DFT results

Within DFT (PBEsol), Bi3SbGe2O10 [P1] is found to have an energy of mixing from Bi2GeO5 and Sb2GeO5 in the Cmc21 structure of 1.854 meV/atom.